Within harmonic transition-state theory on RPBE//rev-vdW-DF2, surface I-transfer reaction between Al(CH$_3$CH(CH$_2$)CH$_3$)3* and CuI* yielding Al(CH$_3$CH(CH$_2$)CH$_3$)3I* and Cu* on Al/Cu-terminated η2-CuAl(001) (b < c < a) (remark: only an estimate, as no saddle converged) is found to have a log10 k$_b$ (s⁻¹ per site, unit coverages) at 300 °C of 5.9.
Within HSE06 hybrid DFT, a defect pair of interstitial F and Ti on the Hf site in monoclinic HfO$_2$ (P2$_1$/c) (charge -2, spin 1/2, about C1 symmetry, nucleus: Hf with 7 O at 2.06 to 2.24 Å, 3.37 Å from the atom with the most spin) (remark: hardly checked against measurements for such a metal; the isotropic part lacks core polarization) is found to have an isotropic hyperfine coupling constant of ¹⁷⁷Hf of 6.45 MHz and a ¹⁷⁷Hf anisotropic hyperfine parameter b (A∥ = a + 2b) of -0.20 MHz.
Within transition-state theory on RPBE//r²SCAN+rVV10, the etch step (*Ge)3Ge(OCH3) + H2O(g) → (*Ge)2Ge(OCH3)(OH) + *GeH (H2O breaking the Ge-Ge back bond) on hydrogen-terminated germanium (111) with one Ge-H bond per top-layer atom (1.25 nm² supercell) (remark: r2SCAN+rVV10 missed its lab check on barriers) is found to have a log10 reaction rate (s⁻¹ per free site, from gas, 1 Torr, 25 °C) of -34.7, a log10 reaction rate (s⁻¹ per free site, from gas, 1 Torr, 250 °C) of -18.8 and a log10 reaction rate (s⁻¹ per free site, from gas, 1 Torr, 600 °C) of -10.1.
Sb on the In site in zinc-blende InP (spin magnetic moments of 0 and 1 μB in charge states +2 and +1, respectively) was studied in r2SCAN meta-GGA (remark: such values missed their lab check), where its photoluminescence linewidth at 0 K for recombination of a valence-band hole with the defect in charge state +1 equals 0.18 eV.
An ordered monolayer of C6H6O (R-OH → RO* + ½ H2, R = phenyl) on bare Rh(111) (3.22 molecules per nm², 1 per cell) was studied in BEEF-vdW on rev-vdW-DF2 geometries (remark: not checked against measurements), where its reaction energy per molecule relative to the uncoated surface and gas-phase molecules (negative = favorable) equals -0.25 eV and its work function of the surface without the monolayer equals 5.37 eV.
Within r²SCAN+rVV10//rev-vdW-DF2, H$_2$* → 2 H* on EtCp-precovered Ir(211) (2.2 EtCp/nm²) (1.82 nm² surface supercell) (remark: the same calculation in rev-vdW-DF2 missed its lab check on clean surfaces' barriers; the saddle is mainly another motion than the bond's breaking; the top lies below the separated reactants or products) is found to have an activation energy (E$_a$) relative to the adsorbed reactant state of -0.01 eV and a transition-state energy relative to the separately adsorbed products of 1.42 eV.
H adsorbed on the Si-terminated (112) surface of tetragonal MoSi$_2$ with 6.5 preadsorbed I atoms per nm² (1.24 nm² surface supercell) was studied in optB88-vdW//rev-vdW-DF2 (remark: the same calculation in rev-vdW-DF2 missed its lab check on clean surfaces; the surface itself rearranges; the layer rearranges into a lower form than its reference), where its formation energy referenced to gas-phase H$_2$ equals -0.01 eV and its change in adsorption energy relative to the clean surface (positive = weaker binding) equals 0.52 eV.
an interfacial N dangling bond backed by two Si and one Ga, with F added, in Si$_3$N$_4$ on the polar faces of Al$_{0.25}$Ga$_{0.75}$N (Al$_{0.25}$Ga$_{0.75}$N(0001) metal face/a-Si$_3$N$_4$ interface 1, 1.4 Å into the Si$_3$N$_4$) was studied in HSE06 hybrid DFT (remark: one site in one model; the passivant doesn't stay bonded at the defect; the defect moves or rebonds away from this site), where its net magnetic moment (spin only) in charge state -2 equals 0.00 Bohr magnetons, its F–Si bond length, the shortest bond of the F atom, in charge state -2 equals 1.699 Å and its IAO atomic charge of F for the defect in charge state -2 equals -0.61 e.
A substrate-free layer, 1.08 nm thick, parallel to the (0001) plane of Os (P6$_3$/mmc) (slab of 5 atomic layers, ordered F adlayer (7.7 atoms/nm²) on the top surface, 300 K, transport along [1$\bar{1}$00]) was studied in PBEsol on rescaled r²SCAN geometries (remark: not checked against measurements), where its ballistic Landauer conductance per width equals 17.8 G₀/nm, its ballistic conductance normalised to cross-sectional area equals 1.28 ×10¹⁵ S/m², its ratio of ballistic conductance per cross-sectional area to that of the bulk equals 1.13, its σ/σ$_{bulk}$ in the constant relaxation time approximation with τ = τ$_{bulk}$ equals 0.808 and its G$_{bal}$/G$_{bal}$,clean along the same crystal direction equals 0.809.
Ti on the La site in A-La$_2$O$_3$ (charge +2, spin 1/2, about Cs symmetry, nucleus: La with 7 O at 2.35 to 2.83 Å, 4.98 Å from the atom with the most spin, mean of 2 alike) was studied in PBEsol on HSE06 geometries (remark: the isotropic part lacks core polarization), where its ¹³⁹La Fermi contact hyperfine coupling equals -0.74 MHz and its anisotropic ¹³⁹La hyperfine coupling constant b (A∥ = a + 2b) equals 3.30 MHz.
Within harmonic transition-state theory on rev-vdW-DF2, the transfer of one hydrogen atom from HCN* to the surface, leaving CN*, on Al/Co-terminated CoAl(110) at an initial coverage of 14.3 Al* per nm² (0.91 nm² surface supercell) (remark: this method missed its lab check on clean surfaces' barriers) is found to have a log10(k$_1$/s⁻¹), forward step, T = 200 °C of -0.5, a log10(k$_1$/s⁻¹), forward step, T = 300 °C of 2.1, a log10(k$_1$/s⁻¹), forward step, T = 400 °C of 3.9, a log10 k$_b$ (s⁻¹ per site, unit coverages) at 300 °C of 0.1 and a log10 of the reaction probability per incident gas molecule at 300 °C of -0.6.
Within a mean-field microkinetic model on optB88-vdW//rev-vdW-DF2 (worse than guessing on published processes), the thermal ALD process for NiSi$_2$ with Ni(CH$_2$CHCH$_2$)$_2$ as the first precursor and SiH$_3$N(CH$_3$)$_2$ as the second reactant on Si-terminated NiSi$_2$(111) (doses: 10 Pa for 2 s then 100 Pa for 10 s, with 5 s purges) (remark: this model missed its lab check; growth from the precursor alone may be false; the model has no sink for the precursor's carbon, so any that stays limits growth; no sign that the precursor is stable; saturation is unsure, as dense layers rebuild the surface) is found to have an upper edge of the ALD window within the scanned range of 50 to 400 °C of 150 °C.
Nd:ZrO$_2$ in the antipolar Pbca phase, 6.25 cation% Nd, with compensating V_O on 1.56% of O sites (in-plane lattice fixed to the polar phase's (111) plane at 0% biaxial strain, most stable orientation of this phase, one Zr$_{30}$Nd$_2$O$_{63}$ special quasirandom structure) was studied in HSE06 on r²SCAN+rVV10 geometries (remark: not checked against measurements; 4f levels left out), where its E$_{HOMO}$ − E$_{HOMO}$(polar Pca2_1 film), anion-aligned equals -0.09 eV and its anion-aligned conduction band edge, with the polar Pca21 film's conduction band edge as zero equals 0.07 eV.
The reaction Sn-O-H* + LaCp3 → Sn-O-La(C5H5)2* + CpH (next cycle's ligand exchange; following O-H* + SnCl4 → O-SnCl3* + HCl and then O-SnCl3* + H2O → O-SnCl2(OH)* + HCl and then O-SnCl2(OH)* + H2O → O-SnCl(OH)2* + HCl and then O-SnCl(OH)2* + H2O → O-Sn(OH)3* + HCl; the grafted Sn is bonded to one O and one OH of the surface) on α-cristobalite SiO2(101) with 4.9 single silanols per nm² (1.63 nm² cell) was studied in HSE06-D3(BJ)//r²SCAN+rVV10 (remark: r2SCAN+rVV10 missed its lab check on barriers; the path ends above the lowest product, and the step's own rise may be far lower; the starting surface has a lower form), where its overall activation energy (maximum energy increase from any state to any later state, including desorption) equals 1.33 eV.
An O atom (neighbours Ga at 1.86 Å (which has 6 O), Ga at 1.96 Å (6 O), In at 2.10 Å (6 O), Ga at 2.16 Å (5 O)) in amorphous In-Ga-O with In:Ga = 1:2 (sample 1, generated by quenching, no defect introduced, smeared by 1 eV, energy axis anchored to the peak position measured for ZnO) was studied in r²SCAN with a full core hole (remark: not checked against measurements; a learned potential made the glass), where its O K-edge XAS peak cross-section (1st of 3 peaks) equals 0.89 Mb, its σ$_{peak}$ (O K-edge, 2nd of 3 peaks) equals 0.95 Mb and its O K-edge XANES peak cross-section (peak 3 of 3) equals 0.70 Mb.
Within RPBE on r²SCAN geometries, Co migration by the vacancy mechanism in ZrC (Fm-3m) (on Zr's site, paired with a vacancy of Zr) (remark: not checked against measurements) is found to have a solute–vacancy binding enthalpy at 0 K (positive when the pair is bound) of 2.56 eV.
Within HISS, Pd on the Al site in wurtzite AlN (spin magnetic moments of 1 and 2 μB in charge states +2 and +1, respectively) (remark: such barriers missed their lab check, and real ones can be far lower) is found to have a classical activation energy for hole capture at charge +1, from the CC diagram of 0.02 eV and a Marcus hole-capture barrier, q = +1 of 0.03 eV.
Within RPBE on PBEsol geometries, substitutional V on the Ta site at the 1/2⟨111⟩ 71° mixed dislocation in Ta (Im$\bar{3}$m) (1/2⟨111⟩(110) slip system, dislocation line along ⟨111⟩, one defect every 8.5 Å along the dislocation) (remark: the same calculation in r2SCAN missed its lab check) is found to have a segregation energy to the dislocation, sign chosen so that positive means attraction of 0.54 eV.
Within RPBE//rev-vdW-DF2, SiHCH$_2$CHCH$_2$ on (010)-oriented NiSi with a mixed Ni/Si terminating layer (crystal axes chosen so that b < a < c) (remark: the same calculation in rev-vdW-DF2 missed its lab check) is found to have a formation energy relative to CH$_4$(g), SiH$_4$(g) and H$_2$(g) of 2.15 eV.
Within r²SCAN with a full core hole, an O atom (neighbours Zn at 1.80 Å (which has 3 O), Ga at 1.91 Å (4 O), Zn at 2.08 Å (4 O); 2.21 Å from the defect) at an O vacancy (charge +2; the missing O was bonded to 1 Ga and 3 Zn; nearest metals Ga at 2.0 Å, Zn at 2.1 Å, Zn at 2.6 Å, Zn at 2.7 Å and Ga at 3.2 Å) in amorphous Ga-Zn oxide (Ga:Zn = 1:5) (remark: such values missed their lab check; a learned potential made the glass) is found to have a chemical shift of the O K absorption edge onset vs. the same atom with the defect absent of -0.30 eV and an O K-edge XAS centroid shift vs. the same atom in the defect-free structure of 0.19 eV.
Within r2SCAN meta-GGA, an additional B atom in a-TiSi (in one cell, at the highest saddle of the easiest endless path, with nearby atoms Si 1.96, Ti 2.06, Ti 2.21, Ti 2.28, Ti 2.33 Å away) (remark: a learned potential made the glass) is found to have a q$_{Bader}$(B) of -1.76 e, a B partial volume (approx.) of 9.7 Å^3 and a Δr$_{max}$ over all host atoms (found for Si) of 0.64 Å.
Ir on Mg's site in MgZnSe2 (P-4m2) (an ordered alloy) was studied in r²SCAN+rVV10, where its d$_{min}$(Ir–Se), q = +2 equals 2.41 Å, its displacement of Ir from the lattice site in charge state +2 equals 0.01 Å, its d$_{min}$(Ir–Se), q = +1 equals 2.45 Å, its displacement of Ir from the lattice site in charge state +1 equals 0.02 Å, its d$_{min}$(Ir–Se), q = 0 equals 2.49 Å and its displacement of Ir from the lattice site in charge state 0 equals 0.01 Å.
Within PBEsol on HSE06 geometries, a vacancy of P next to interstitial H in zinc-blende GaP (F-43m) (charge +1, spin 1/2, about Cs symmetry, nucleus: Ga with 4 P at 2.36 Å, 3.86 Å from the atom with the most spin) (remark: this charge is never the stable one) is found to have a Voronoi atomic spin population ρ of 0.020 electrons.
Within HSE06-D3//r²SCAN+rVV10, SiH$_3$(NiPr$_2$) on the bare Cu$_2$O(111) surface (molecular adsorbate, areal density 0.81 nm⁻²) (remark: not checked against measurements; at best metastable, as a reacted form is lower in r2SCAN+rVV10) is found to have an adsorption energy (negative if bound) of -1.58 eV.
Within HSE06 hybrid DFT, Bi on the Y site in cubic Y$_2$O$_3$ (charge +1, spin 1/2, on the Y site with 6 O at a mean 2.28 Å, about S6 symmetry, nucleus: Bi with 6 O at 2.25 to 2.26 Å, part of the defect and with the most spin) (remark: this charge is never the stable one) is found to have a Voronoi atomic spin population ρ of 0.182 electrons, a s-orbital spin population in the atom's PAW sphere of 0.234 electrons, a p contribution to the site's PAW-sphere spin magnetisation of -0.044 electrons and a d-orbital spin population in the atom's PAW sphere of -0.001 electrons.
Within r2SCAN meta-GGA, a defect pair of a C interstitial and vanadium on the Si site in 4H-SiC (4H polytype, charge +2, Cs symmetry, local vibrational mode: the highest of 3 found about its light atoms) (remark: further local modes may be missing) is found to have a harmonic vibrational wavenumber of 1293 cm-1, a harmonic vibrational wavenumber after ¹²C → ¹³C isotopic substitution of the defect's C of 1257 cm-1 and an ω$_{harm}$ (¹²C → ¹³C at one C 1.44 Å from defect C) of 1282 cm-1.
Within rev-vdW-DF2, CH$_3$CHI on the (110) surface of molybdenum precovered with 10.7 oxygen atoms per nm² (1.12 nm² surface supercell) (remark: the layer rearranges into a higher form than its reference, and a lower one may exist; an adsorbed state may be short-lived; the layer has a lower arrangement that the search missed) is found to have a nearest surface Mo distance from adsorbate C of 2.23 Å, a nearest surface Mo distance from adsorbate H of 2.13 Å, a nearest surface Mo distance from adsorbate I of 2.89 Å, a maximum C–H bond distance in the adsorbate of 1.12 Å, an intra-adsorbate C–C bond length of 1.52 Å and a length of the C–I bond in the adsorbed state of 2.28 Å.
Pd on the W site in tungsten carbide (W$_2$C) (P$\bar{3}$1m) (chemical potentials bounded by the elemental phases or spontaneous vacancy formation, competing compounds not considered) was studied in optB86b-vdW on r²SCAN geometries (remark: not checked against measurements), where its solution energy of Pd under W-rich conditions, relative to bulk Pd equals 1.13 eV and its solution energy of Pd under C-rich conditions, relative to bulk Pd equals 1.05 eV.
Within RPBE, a single F adatom on Hf(0001) (remark: the same calculation in r2SCAN+rVV10 missed its lab check on barriers; the program warned about an electronic state; the slab's magnetism may be an artefact) is found to have an E$_a$ for hopping along the fast-diffusion direction of 0.349 eV.
Cl elimination from adsorbed PtCl2(CO)2 to adsorbed PtCl(CO)2 on Si-terminated PtSi(011) (lattice axes b < a < c) carrying 5.7 I/nm² (1.58 nm² surface supercell) was studied in RPBE//rev-vdW-DF2 (remark: the barrier may be far too high, as the top wasn't joined to the reactant; any barrier to entering the layer is left out; no saddle, as the path falls straight to the products), where its E$_a$,app along the proposed path (gas-phase reactant as reference) equals 2.14 eV.
Within PBEsol on HSE06 geometries, a defect pair of Cd on the Ga site and Cd on the Ga site in α-GaN (charge -1, spin 1/2, about Cs symmetry, nucleus: Ga with 4 N at 1.92 to 1.96 Å, 4.59 Å from the atom with the most spin, mean of 2 alike) (remark: the isotropic part lacks core polarization) is found to have a ⁶⁹Ga isotropic hyperfine coupling of -17.4 MHz and a b(⁶⁹Ga) (axial hf term, A∥ = a + 2b) of 0.92 MHz.
Within binary-encounter-Bethe (BEB) theory on G0W0 levels//ωB97X-D3(BJ), gaseous NbCl3 (name: niobium trichloride) (remark: not checked against measurements) is found to have an electron-impact ionisation rate coefficient for Maxwellian electrons at kT = 2 eV of 4.4e-16 m³/s, an electron-impact ionisation rate coefficient for Maxwellian electrons at kT = 3 eV of 3.5e-15 m³/s, an electron-impact ionisation rate coefficient for Maxwellian electrons at kT = 5 eV of 2.3e-14 m³/s and an electron-impact ionisation rate coefficient for Maxwellian electrons at kT = 10 eV of 1.1e-13 m³/s.